DFT results

We ran DFT-PBEsol on In2NiCu2Ag3 (R3m) (10 GPa) and found that its cell volume per atom is 15 Å³ per atom.